Computed values

| Compound | Symmetry | Method | Result |
|---|---|---|---|
| TiW | Fd3̄m, no. 227 | DFT (r2SCAN) | total magnetic moment per atom 0.42 μ_B/atom |
| PdHg | P2₁3, no. 198 | DFT (r2SCAN) | ε″ (interband, 3 eV) 8.9; ε″ (interband, 5 eV) 5.6 |